Relaxed structures from a DFT study of interstitial H in amorphous In-La oxide (In:La = 5:1)

They can include metastable forms and reference structures, such as a clean host or a free molecule. Learned potentials proposed many of the starting structures, and made any amorphous part.

A periodic cell (HIn50La10O90, charge +1), relaxed in r2SCAN:
151
Lattice="12.7998 0 0 0 12.7998 0 0 0 12.7998" pbc="T T T"
O 11.686 3.479 0.045
La 1.629 2.983 0.204
In 1.549 6.636 0.27
In 11.103 1.486 0.571
In 0.97 11.961 0.664
In 8.101 0.517 0.893
O 9.396 6.062 0.903
O 4.551 9.005 0.94
O 10.027 12.219 1.084
O 6.437 1.865 1.242
O 3.138 5.492 1.223
O 0.126 0.945 1.407
O 3.617 2.369 1.427
In 11.045 4.885 1.374
In 4.646 6.922 1.422
In 6.372 10.109 1.393
O 12.719 6.12 1.653
In 4.715 0.533 1.756
O 9.428 2.089 1.752
O 6.707 6.35 1.925
O 10.614 8.518 1.876
O 2.942 12.008 1.857
O 6.716 12.152 1.913
O 2.099 7.987 2.014
In 12.72 8.416 2.146
La 7.476 3.765 2.225
O 0.656 10.46 2.223
In 9.905 10.505 2.332
O 0.966 3.562 2.449
O 8.055 9.449 2.396
In 3.135 9.858 2.394
H 2.437 12.256 2.702
In 3.224 4.032 2.769
La 8.818 7.284 3.099
O 5.315 4.119 3.225
O 5.121 10.4 3.17
In 0.77 1.652 3.276
O 10.796 4.841 3.393
In 0.166 5.261 3.636
O 4.56 7.391 3.602
O 9.212 12.192 3.75
In 9.737 1.449 3.786
O 4.949 0.468 3.874
O 1.562 12.615 3.936
In 6.923 12.373 4.031
O 0.195 7.439 4.106
O 11.204 10.085 4.058
O 11.748 1.499 4.157
O 7.625 1.675 4.216
O 2.725 2.338 4.185
O 7.944 5.009 4.181
In 2.445 7.402 4.23
O 2.283 5.239 4.279
In 6 5.971 4.292
O 2.392 9.64 4.374
In 0.427 10.912 4.455
In 5.832 9.236 4.685
O 7.116 7.672 5.049
In 3.28 0.2 5.076
La 5.407 2.619 5.087
O 9.9 7.224 5.174
O 7.408 10.72 5.195
O 12.669 4.297 5.505
In 11.691 8.379 5.533
In 9.836 11.148 5.48
In 1.843 3.361 5.744
La 9.919 4.83 5.655
O 9.888 2.287 5.868
O 5.133 4.953 5.899
O 11.789 12.015 5.974
In 11.715 1.258 6.297
O 2.824 7.487 6.313
O 0.443 9.746 6.303
O 4.866 9.917 6.431
O 6.279 0.377 6.537
O 3.651 1.676 6.597
In 2.632 9.641 6.584
O 2.555 11.776 6.568
In 8.153 1.466 6.651
O 10.228 9.539 6.728
O 0.82 1.82 6.772
In 8.671 7.967 6.835
O 6.823 2.989 6.935
O 11.982 7.113 7.142
O 8.952 12.345 7.057
In 3.732 5.838 7.219
In 6.942 11.287 7.203
O 2.051 4.58 7.367
In 0.046 5.27 7.375
O 8.436 5.859 7.432
In 6.569 4.902 7.634
In 2.069 0.533 7.836
O 7.322 9.298 7.827
O 10.963 4.483 7.856
O 5.529 6.704 7.984
In 5.243 8.745 8.098
La 12.003 10.896 8.116
O 11.219 0.868 8.479
La 5.238 1.697 8.509
O 4.699 3.949 8.542
O 3.16 9.103 8.659
O 8.623 1.987 8.917
O 9.558 7.89 8.91
In 10.647 2.833 8.99
In 11.596 7.511 9.144
O 0.874 12.256 9.19
In 9.16 12.786 9.241
O 0.439 6.037 9.334
O 7.239 11.848 9.262
O 3.027 1.457 9.428
O 3.35 6.134 9.441
In 1.915 7.618 9.476
O 0.171 9.034 9.557
La 2.47 3.923 9.731
In 9.012 5.988 9.659
O 7.072 5.018 9.804
O 10.18 11.087 9.765
O 12.652 2.984 9.954
O 5.792 8.411 10.087
O 4.529 11.68 10.094
In 5.316 6.281 10.165
La 8.05 9.425 10.322
In 12.662 0.841 10.35
O 9.739 4.087 10.468
O 6.242 1.859 10.719
In 7.835 3.18 10.667
O 10.969 6.497 10.927
In 12.044 4.72 11.021
In 3.026 12.748 11.016
In 6.263 12.389 11.128
O 8.373 7.23 11.338
O 10.883 0.846 11.412
La 4.237 9.569 11.383
O 2.246 8.042 11.532
O 3.583 3.424 11.585
In 0.669 9.583 11.562
O 8.292 0 11.694
O 1.153 4.974 11.819
O 1.373 0.877 11.858
In 10.307 11.533 11.862
O 12.366 11.271 12.046
O 6.437 10.449 12.106
O 2.287 10.923 12.072
O 5.377 6.551 12.211
O 9.556 9.624 12.162
O 4.653 0.397 12.43
In 5.198 2.624 12.468
O 7.16 3.984 12.559
In 10.375 7.783 12.595
In 7.372 6.089 12.69
O 12.563 8.143 12.759

A periodic cell (HIn50La10O90, charge +1), relaxed in HSE06:
151
Lattice="12.7998 0 0 0 12.7998 0 0 0 12.7998" pbc="T T T"
O 11.652 3.49 0.05
La 1.63 2.964 0.211
In 1.568 6.627 0.285
In 11.101 1.49 0.581
In 0.964 11.946 0.676
In 8.098 0.505 0.902
O 9.434 6.119 0.879
O 4.572 8.987 0.929
O 9.999 12.18 1.087
O 6.425 1.86 1.236
O 3.156 5.493 1.232
O 0.123 0.936 1.405
O 3.602 2.359 1.44
In 11.045 4.908 1.371
In 4.678 6.904 1.405
In 6.385 10.11 1.397
O 12.73 6.111 1.653
In 4.71 0.539 1.771
O 9.421 2.053 1.769
O 6.734 6.314 1.899
O 10.634 8.543 1.882
O 2.956 11.978 1.865
O 6.714 12.154 1.93
O 2.098 7.989 2.011
In 12.735 8.421 2.148
La 7.433 3.756 2.22
O 0.659 10.457 2.238
O 0.967 3.544 2.446
O 8.073 9.448 2.38
In 3.167 9.828 2.399
In 9.916 10.51 2.366
H 2.447 12.228 2.696
In 3.221 4.025 2.772
La 8.816 7.289 3.088
O 5.309 4.095 3.247
O 5.135 10.354 3.156
In 0.753 1.645 3.278
O 10.801 4.849 3.382
In 0.164 5.267 3.624
O 4.559 7.342 3.567
In 9.727 1.443 3.805
O 9.22 12.19 3.782
O 4.944 0.463 3.891
O 1.558 12.617 3.927
In 6.93 12.388 4.029
O 0.192 7.445 4.097
O 11.219 10.112 4.074
O 11.737 1.508 4.17
O 7.612 1.661 4.24
O 2.7 2.352 4.21
O 7.947 5.021 4.151
In 2.456 7.385 4.214
O 2.266 5.235 4.256
In 6.005 5.968 4.291
O 2.404 9.618 4.36
In 0.454 10.898 4.44
In 5.848 9.254 4.703
O 7.121 7.682 5.005
In 3.259 0.213 5.073
La 5.393 2.615 5.113
O 9.908 7.22 5.173
O 7.359 10.761 5.21
O 12.659 4.343 5.503
In 11.694 8.38 5.529
In 9.883 11.178 5.502
La 9.906 4.833 5.626
In 1.799 3.388 5.735
O 9.876 2.288 5.87
O 5.137 4.969 5.898
O 11.796 12.031 6.018
In 11.71 1.267 6.31
O 2.825 7.463 6.288
O 0.449 9.755 6.276
O 4.832 9.863 6.418
O 6.294 0.392 6.646
O 3.668 1.646 6.593
In 2.63 9.621 6.563
O 2.555 11.769 6.556
In 8.149 1.484 6.683
O 0.824 1.817 6.747
O 10.22 9.542 6.709
In 8.682 7.968 6.827
O 6.814 3.004 6.936
O 8.962 12.36 7.064
In 3.722 5.832 7.222
O 12.028 7.171 7.17
In 6.995 11.302 7.23
O 2.028 4.59 7.363
In 0.037 5.31 7.372
O 8.411 5.87 7.413
In 6.548 4.911 7.627
In 2.06 0.524 7.816
O 10.955 4.512 7.813
O 7.311 9.289 7.804
O 5.508 6.706 7.995
In 5.229 8.745 8.093
La 12.029 10.873 8.118
O 11.203 0.944 8.48
La 5.212 1.712 8.508
O 4.65 3.941 8.504
O 3.138 9.079 8.632
O 8.62 1.982 8.926
O 9.57 7.876 8.896
In 10.624 2.89 8.965
O 0.811 12.295 9.149
In 11.599 7.512 9.168
In 9.183 12.795 9.245
O 0.443 6.047 9.341
O 7.295 11.792 9.298
O 3.004 1.442 9.411
O 3.356 6.127 9.459
In 1.924 7.614 9.497
In 8.981 5.991 9.63
O 0.17 9.027 9.587
La 2.483 3.932 9.728
O 7.035 5.009 9.777
O 10.232 11.129 9.765
O 12.621 3.023 9.95
O 5.759 8.445 10.082
O 4.534 11.701 10.127
In 5.323 6.321 10.168
In 12.65 0.895 10.319
La 8.045 9.402 10.308
O 9.699 4.112 10.427
In 7.813 3.191 10.649
O 6.237 1.858 10.709
O 10.976 6.498 10.941
In 12.063 4.741 11.038
In 3.037 12.782 11.036
In 6.283 12.383 11.128
O 8.316 7.201 11.276
O 10.923 0.808 11.449
La 4.239 9.606 11.404
O 2.262 8.047 11.541
O 3.563 3.357 11.584
In 0.683 9.569 11.578
O 8.287 0.015 11.714
O 1.354 0.884 11.835
O 1.164 4.964 11.839
In 10.322 11.512 11.871
O 9.582 9.583 12.079
O 6.44 10.451 12.119
O 2.278 10.945 12.055
O 12.351 11.188 12.143
O 5.401 6.512 12.207
O 4.661 0.394 12.447
In 5.193 2.59 12.456
O 7.193 3.971 12.558
In 10.423 7.798 12.605
In 7.399 6.069 12.674
O 12.593 8.124 12.773

A periodic cell (In50La10O90), relaxed in r2SCAN:
150
Lattice="12.7998 0 0 0 12.7998 0 0 0 12.7998" pbc="T T T"
O 11.661 3.448 0.059
La 1.609 2.951 0.191
In 1.563 6.645 0.264
In 11.095 1.441 0.595
In 1.068 11.925 0.78
In 8.075 0.503 0.869
O 9.431 6.031 0.893
O 4.636 8.993 0.979
O 10.005 12.198 1.08
O 6.387 1.827 1.242
O 3.146 5.533 1.238
O 0.143 0.94 1.388
O 3.595 2.368 1.395
In 11.1 4.879 1.395
In 4.691 6.914 1.431
In 6.456 10.064 1.372
In 4.601 0.459 1.718
O 12.762 6.137 1.662
O 9.395 2.051 1.762
O 2.972 11.915 1.823
O 6.696 12.115 1.845
O 6.742 6.306 1.932
O 10.634 8.473 1.872
O 2.126 8.095 2.005
In 12.742 8.42 2.146
La 7.446 3.713 2.199
O 0.381 10.518 2.292
In 9.955 10.474 2.335
O 0.93 3.572 2.429
O 8.106 9.397 2.4
In 3.263 9.94 2.444
In 3.201 4.032 2.753
La 8.881 7.227 3.113
O 5.3 4.095 3.213
O 5.273 10.406 3.235
In 0.727 1.654 3.263
O 10.818 4.948 3.408
O 4.619 7.399 3.615
In 0.204 5.277 3.663
O 9.173 12.115 3.726
In 9.667 1.361 3.793
O 4.917 0.427 3.851
In 6.848 12.235 3.964
O 11.669 1.566 4.124
O 2.704 2.345 4.127
O 0.217 7.458 4.114
O 11.097 10.004 4.126
O 7.958 4.934 4.168
O 2.308 5.285 4.242
In 2.472 7.437 4.193
O 1.313 12.716 4.215
O 7.571 1.553 4.253
In 6.023 5.917 4.286
O 2.434 9.671 4.372
In 0.328 10.916 4.444
In 5.863 9.149 4.725
In 3.206 0.124 4.971
La 5.363 2.555 5.058
O 7.16 7.599 5.067
O 9.917 7.158 5.223
O 7.425 10.676 5.236
O 12.708 4.247 5.494
In 11.686 8.356 5.55
In 9.727 11.073 5.503
La 9.912 4.756 5.644
In 1.869 3.241 5.791
O 9.836 2.234 5.889
O 5.134 4.92 5.888
O 11.668 11.987 5.974
In 11.687 1.224 6.257
O 2.872 7.494 6.28
O 0.44 9.769 6.287
O 3.553 1.687 6.527
O 4.906 9.883 6.454
O 6.193 0.332 6.616
In 8.09 1.396 6.636
In 2.632 9.637 6.575
O 2.683 11.753 6.602
O 10.217 9.49 6.777
O 0.737 1.828 6.878
O 6.78 2.94 6.913
In 8.667 7.908 6.855
O 8.889 12.296 7.086
In 3.729 5.821 7.193
O 12.081 7.122 7.158
In 6.87 11.237 7.231
O 2.062 4.558 7.347
In 0.058 5.237 7.355
O 8.428 5.792 7.437
In 6.552 4.849 7.634
In 2.038 0.486 7.804
O 10.972 4.459 7.836
O 7.314 9.241 7.849
O 5.527 6.662 7.989
In 5.224 8.698 8.124
La 11.956 10.876 8.104
O 11.191 0.82 8.493
La 5.188 1.672 8.494
O 4.675 3.924 8.527
O 3.142 9.074 8.648
O 8.61 1.962 8.915
O 9.567 7.83 8.909
In 10.644 2.798 8.96
In 11.605 7.467 9.15
O 0.856 12.213 9.182
O 0.445 5.988 9.335
O 7.241 11.77 9.288
In 9.14 12.758 9.256
O 2.996 1.427 9.393
O 3.341 6.111 9.432
In 1.905 7.596 9.483
O 0.157 9.011 9.566
La 2.444 3.903 9.723
In 9 5.944 9.659
O 7.058 4.976 9.807
O 10.178 11.062 9.786
O 12.632 2.955 9.956
O 5.767 8.369 10.109
O 4.524 11.638 10.082
In 5.301 6.235 10.178
La 8.049 9.396 10.323
In 12.654 0.808 10.354
O 9.743 4.055 10.448
O 6.218 1.84 10.688
In 7.836 3.131 10.655
O 10.975 6.469 10.937
In 12.024 4.679 11.031
In 3.001 12.709 10.982
In 6.251 12.37 11.114
O 8.373 7.199 11.332
O 10.88 0.82 11.427
La 4.242 9.557 11.417
O 2.26 8.029 11.529
O 3.587 3.444 11.562
In 0.664 9.6 11.553
O 8.279 0.017 11.667
O 1.384 0.888 11.826
O 1.132 4.961 11.837
In 10.345 11.505 11.877
O 2.286 10.901 12.023
O 6.467 10.423 12.084
O 12.403 11.286 12.127
O 5.402 6.499 12.225
O 9.573 9.597 12.162
O 4.631 0.398 12.376
In 5.171 2.583 12.453
O 7.19 3.939 12.553
In 10.398 7.759 12.598
In 7.404 6.045 12.691
O 12.583 8.143 12.75

A periodic cell (HIn50La10O90, charge -1), relaxed in r2SCAN:
151
Lattice="12.7998 0 0 0 12.7998 0 0 0 12.7998" pbc="T T T"
O 12.638 8.137 0.025
O 11.675 3.385 0.07
La 1.605 2.913 0.252
In 1.544 6.619 0.316
In 11.154 1.365 0.546
O 4.776 8.88 0.845
In 8.11 0.59 0.877
O 9.453 5.96 0.945
H 1.858 10.102 0.921
O 9.984 12.195 0.963
O 6.356 1.856 1.329
O 3.141 5.526 1.285
In 6.552 10.075 1.307
O 0.208 0.957 1.442
In 11.098 4.779 1.447
In 4.792 6.79 1.374
In 0.978 11.803 1.357
O 3.602 2.381 1.454
In 4.67 0.499 1.718
O 12.719 6.111 1.723
O 9.462 2.051 1.795
O 6.76 12.129 1.803
O 6.801 6.261 1.914
O 10.604 8.399 1.904
O 3.1 11.882 2.031
O 2.068 7.99 2.155
In 12.69 8.344 2.214
In 3.37 9.718 2.218
La 7.428 3.723 2.305
In 10.08 10.481 2.349
O 8.179 9.422 2.352
O 0.84 3.6 2.505
O 12.495 10.523 2.481
In 3.172 4.043 2.808
O 5.33 10.335 3.135
La 8.863 7.239 3.154
O 5.274 4.108 3.278
In 0.743 1.699 3.393
O 10.772 4.906 3.453
O 4.628 7.368 3.575
In 0.14 5.293 3.738
O 9.209 12.09 3.721
In 9.66 1.345 3.816
O 4.911 0.29 3.875
In 6.907 12.221 3.91
O 1.211 12.51 3.855
O 11.66 1.457 4.168
O 2.663 2.399 4.161
O 7.936 4.998 4.226
In 2.5 7.406 4.213
O 0.203 7.474 4.202
O 7.568 1.504 4.3
O 2.258 5.269 4.327
O 2.752 9.82 4.285
O 10.809 9.864 4.308
In 3.189 11.966 4.325
In 5.979 5.897 4.39
In 12.709 11.057 4.552
In 5.819 9.163 4.736
La 5.129 2.399 5.087
O 7.136 7.632 5.094
O 9.925 7.123 5.325
O 7.353 10.726 5.294
O 12.602 4.385 5.623
In 11.646 8.341 5.641
In 9.555 11.018 5.603
La 9.857 4.759 5.682
In 1.884 3.401 5.823
O 9.792 2.274 5.92
O 5.031 4.921 5.954
O 11.509 11.992 6.041
O 2.923 7.58 6.248
O 0.482 9.833 6.189
In 11.616 1.238 6.309
O 2.753 11.812 6.364
O 4.915 9.899 6.492
In 8.002 1.443 6.644
O 0.743 1.798 6.568
In 2.656 9.692 6.581
O 3.531 2.121 6.711
O 6.115 0.369 6.765
O 6.664 2.96 6.878
In 8.637 7.901 6.924
O 10.182 9.49 6.919
O 8.818 12.35 7.11
In 3.701 5.893 7.265
O 12.277 7.377 7.346
In 6.801 11.301 7.345
O 1.993 4.688 7.422
O 8.363 5.81 7.446
In 2.143 0.592 7.524
In 0.008 5.385 7.463
In 6.528 4.832 7.681
O 7.308 9.296 7.894
O 10.853 4.737 7.961
O 5.547 6.688 7.994
La 12.046 10.784 8.143
In 5.237 8.691 8.161
O 11.152 0.983 8.447
La 5.1 1.751 8.556
O 3.15 9.133 8.65
O 4.712 4.165 8.781
O 0.784 12.37 8.835
O 8.578 1.998 8.888
In 10.558 2.944 8.897
O 9.562 7.791 8.971
In 9.246 0.016 9.242
O 2.84 1.544 9.279
In 11.603 7.534 9.323
O 3.29 6.233 9.444
O 7.428 11.734 9.426
O 0.427 6.06 9.466
In 1.89 7.705 9.598
In 9.015 5.897 9.701
O 12.585 3.098 9.784
La 2.39 3.985 9.789
O 0.165 9.074 9.778
O 10.317 11.129 9.792
O 4.685 12.103 9.819
O 7.152 4.919 9.883
In 12.727 0.973 10.129
In 5.282 6.081 10.158
O 5.784 8.341 10.153
La 8.096 9.402 10.34
O 9.767 4.011 10.548
O 6.051 2.009 10.681
In 7.911 2.937 10.808
In 3.022 0.085 10.88
O 10.956 6.448 11.025
In 11.997 4.66 11.075
In 6.303 12.573 11.081
La 4.316 9.685 11.326
O 11.026 0.724 11.359
O 8.414 7.232 11.423
O 2.45 10.953 11.353
O 8.198 0.738 11.627
O 1.368 1.135 11.615
O 3.536 3.464 11.62
O 2.372 8.042 11.658
In 0.864 9.656 11.772
O 1.096 4.94 11.905
In 10.661 11.427 11.862
O 6.544 10.601 12.045
O 9.729 9.6 12.096
O 5.444 6.245 12.209
O 4.615 0.412 12.398
O 12.622 11.306 12.43
In 5.161 2.678 12.513
O 7.246 3.854 12.654
In 7.475 5.941 12.666
In 10.396 7.717 12.659

A periodic cell (HIn50La10O90, charge -1), relaxed in HSE06:
151
Lattice="12.7998 0 0 0 12.7998 0 0 0 12.7998" pbc="T T T"
O 12.671 8.148 0.041
O 11.628 3.394 0.098
La 1.587 2.88 0.236
In 1.54 6.604 0.32
In 11.133 1.367 0.573
In 8.095 0.58 0.883
O 9.484 6.022 0.933
O 4.784 8.874 0.896
H 1.925 10.123 0.873
O 9.977 12.159 0.96
O 6.322 1.858 1.303
O 3.147 5.545 1.291
In 6.555 10.096 1.327
O 3.567 2.367 1.445
In 4.803 6.782 1.385
In 0.975 11.795 1.355
O 0.186 0.94 1.452
In 11.096 4.817 1.451
In 4.645 0.503 1.727
O 12.728 6.118 1.724
O 9.432 2.012 1.812
O 6.76 12.142 1.832
O 6.806 6.234 1.887
O 10.623 8.436 1.903
O 3.08 11.89 2.061
O 2.077 8.019 2.177
In 12.705 8.358 2.223
La 7.372 3.721 2.282
O 8.185 9.411 2.328
In 3.379 9.734 2.256
In 10.066 10.487 2.37
O 0.848 3.589 2.48
O 12.559 10.52 2.512
In 3.16 4.032 2.793
La 8.858 7.24 3.135
O 5.351 10.327 3.146
O 5.258 4.094 3.293
In 0.721 1.708 3.39
O 10.79 4.915 3.45
O 4.64 7.338 3.566
In 0.153 5.292 3.725
O 9.207 12.095 3.737
In 9.642 1.343 3.835
O 4.892 0.299 3.884
In 6.893 12.241 3.932
O 1.2 12.548 3.914
O 11.641 1.482 4.176
O 2.642 2.419 4.165
O 7.938 5.004 4.191
In 2.515 7.38 4.194
O 0.197 7.472 4.194
O 7.55 1.494 4.321
O 2.256 5.27 4.29
O 2.782 9.856 4.304
O 10.822 9.898 4.309
In 5.987 5.893 4.398
In 3.167 11.996 4.357
In 12.715 11.071 4.57
In 5.842 9.178 4.75
La 5.116 2.405 5.106
O 7.139 7.637 5.066
O 9.915 7.134 5.303
O 7.354 10.751 5.302
O 12.632 4.395 5.601
In 11.643 8.343 5.625
In 9.564 11.032 5.61
La 9.86 4.769 5.659
In 1.871 3.387 5.833
O 9.773 2.275 5.915
O 5.046 4.938 5.965
O 11.513 12 6.06
O 2.928 7.565 6.215
O 0.481 9.828 6.183
In 11.604 1.245 6.313
O 2.744 11.81 6.39
O 4.924 9.88 6.494
O 0.724 1.804 6.587
In 2.666 9.679 6.558
In 7.99 1.456 6.66
O 3.521 2.104 6.703
O 6.129 0.365 6.805
O 6.645 2.958 6.895
In 8.653 7.898 6.921
O 10.18 9.492 6.901
O 8.818 12.365 7.107
In 3.7 5.899 7.264
O 12.234 7.36 7.33
O 1.997 4.691 7.41
In 0.013 5.391 7.438
O 8.357 5.81 7.435
In 6.825 11.304 7.359
In 2.118 0.593 7.531
In 6.521 4.832 7.686
O 10.88 4.684 7.895
O 7.314 9.289 7.882
O 5.535 6.686 8.014
La 12.07 10.771 8.14
In 5.235 8.69 8.16
O 11.148 1.015 8.45
La 5.069 1.744 8.566
O 3.137 9.088 8.6
O 4.698 4.173 8.795
O 0.753 12.38 8.84
O 8.589 1.987 8.913
In 10.557 2.954 8.903
O 9.574 7.777 8.965
In 9.26 0.009 9.215
O 2.797 1.558 9.276
In 11.611 7.517 9.319
O 0.436 6.063 9.437
O 3.285 6.228 9.448
O 7.463 11.701 9.444
In 1.893 7.7 9.589
In 8.989 5.91 9.701
O 12.571 3.093 9.835
La 2.384 3.998 9.785
O 0.167 9.054 9.778
O 10.371 11.17 9.784
O 4.719 12.257 9.754
O 7.14 4.921 9.869
In 12.725 0.973 10.148
O 5.783 8.379 10.137
In 5.271 6.057 10.152
La 8.091 9.386 10.329
O 9.752 4.039 10.52
O 6.053 2.025 10.68
In 7.902 2.945 10.81
In 3.027 0.054 10.855
O 10.982 6.456 11.036
In 11.98 4.653 11.101
In 6.307 12.563 11.072
O 2.513 10.892 11.252
O 11.052 0.712 11.406
O 8.401 7.218 11.392
La 4.331 9.575 11.418
O 1.381 1.076 11.627
O 3.508 3.449 11.627
O 8.167 0.742 11.652
O 2.371 8.008 11.654
In 0.9 9.648 11.758
O 1.079 4.924 11.917
In 10.688 11.415 11.863
O 9.762 9.581 12.025
O 6.519 10.594 12.063
O 5.453 6.309 12.189
O 4.608 0.384 12.401
O 12.646 11.267 12.434
In 5.121 2.618 12.485
O 7.278 3.876 12.654
In 7.478 5.952 12.655
In 10.437 7.74 12.659

A periodic cell (In50La10O90), relaxed in r2SCAN:
150
Lattice="12.7998 0 0 0 12.7998 0 0 0 12.7998" pbc="T T T"
O 11.667 3.427 0.076
La 1.57 2.949 0.214
In 1.544 6.658 0.266
In 11.11 1.417 0.576
O 4.763 8.93 0.849
In 8.061 0.625 0.858
O 9.482 6.017 0.893
In 1.079 11.948 0.871
O 9.94 12.21 0.964
O 3.138 5.598 1.248
O 6.306 1.879 1.317
In 6.544 10.094 1.28
O 3.535 2.392 1.444
In 11.144 4.862 1.427
In 4.8 6.839 1.351
O 0.157 0.957 1.453
In 4.603 0.518 1.724
O 12.766 6.187 1.702
O 9.42 2.071 1.784
O 6.731 12.148 1.778
O 6.805 6.266 1.879
O 10.627 8.5 1.854
O 2.111 8.177 2.024
O 2.986 11.9 2.054
In 12.72 8.464 2.156
La 7.403 3.732 2.276
In 3.415 9.823 2.27
In 9.944 10.505 2.283
O 0.223 10.591 2.345
O 0.865 3.639 2.445
O 8.125 9.4 2.364
In 3.158 4.107 2.777
La 8.894 7.221 3.113
O 5.347 10.392 3.142
O 5.264 4.14 3.247
In 0.763 1.731 3.332
O 10.81 5.028 3.428
O 4.648 7.429 3.555
In 0.192 5.358 3.707
O 9.178 12.128 3.677
In 9.661 1.376 3.806
O 4.873 0.323 3.857
In 6.875 12.247 3.889
O 11.665 1.59 4.14
O 0.254 7.569 4.132
O 10.962 10.002 4.141
O 2.672 2.495 4.163
O 7.961 5.004 4.188
O 2.281 5.398 4.24
In 2.514 7.507 4.168
O 7.549 1.53 4.268
In 5.994 5.918 4.347
O 2.771 9.886 4.334
O 1.254 12.758 4.282
In 0.03 11.106 4.433
In 3.182 12.033 4.438
In 5.851 9.169 4.708
La 5.106 2.438 5.067
O 7.157 7.628 5.064
O 7.385 10.727 5.231
O 9.953 7.176 5.258
O 12.662 4.352 5.546
In 9.607 11.069 5.512
La 9.894 4.776 5.649
In 11.688 8.409 5.565
O 9.793 2.277 5.9
In 1.854 3.318 5.867
O 5.06 4.937 5.919
O 11.537 12.035 5.963
O 2.921 7.618 6.234
O 0.483 9.899 6.177
In 11.653 1.271 6.266
O 4.957 9.907 6.48
O 2.863 11.815 6.508
In 7.993 1.45 6.588
In 2.654 9.713 6.612
O 6.105 0.379 6.698
O 3.503 2.083 6.739
O 10.209 9.525 6.798
O 0.692 1.882 6.877
O 6.655 2.967 6.858
In 8.662 7.92 6.865
O 8.808 12.347 7.051
In 3.715 5.917 7.197
O 12.239 7.327 7.235
In 6.789 11.288 7.252
O 2.026 4.702 7.374
In 0.029 5.362 7.387
O 8.408 5.81 7.405
In 2.13 0.562 7.631
In 6.557 4.852 7.636
O 10.92 4.626 7.906
O 7.334 9.296 7.86
O 5.555 6.689 7.967
In 5.259 8.7 8.148
La 11.987 10.885 8.082
O 11.162 0.888 8.46
La 5.125 1.793 8.515
O 4.729 4.135 8.75
O 3.163 9.142 8.673
O 8.587 2.003 8.863
In 10.616 2.87 8.908
O 9.567 7.805 8.906
O 0.854 12.281 9.009
In 9.162 0 9.17
In 11.604 7.526 9.216
O 7.286 11.795 9.341
O 2.911 1.454 9.395
O 0.427 6.045 9.388
O 3.307 6.21 9.405
In 1.885 7.665 9.496
O 0.167 9.079 9.633
La 2.401 3.984 9.737
In 9.027 5.899 9.658
O 7.159 4.905 9.832
O 10.203 11.113 9.757
O 12.634 3.017 9.893
In 5.298 6.079 10.126
O 5.785 8.326 10.14
O 4.527 11.721 10.082
In 12.72 0.896 10.226
La 8.065 9.388 10.301
O 9.787 4.008 10.501
O 6.043 1.951 10.662
In 7.904 2.931 10.758
In 11.978 4.67 11.049
O 10.966 6.478 10.956
In 3.004 12.788 10.995
In 6.258 12.516 11.088
La 4.284 9.63 11.315
O 10.991 0.763 11.402
O 8.408 7.216 11.354
O 8.178 0.661 11.605
O 3.501 3.455 11.605
O 2.307 8.069 11.552
In 0.755 9.605 11.627
O 1.337 0.886 11.821
In 10.497 11.477 11.825
O 1.087 4.973 11.862
O 6.543 10.56 12.021
O 9.622 9.623 12.117
O 5.446 6.273 12.18
O 2.369 10.948 12.173
O 12.481 11.231 12.234
O 4.606 0.437 12.412
In 5.139 2.668 12.48
O 7.249 3.849 12.601
In 7.479 5.944 12.63
In 10.389 7.756 12.604
O 12.611 8.143 12.767
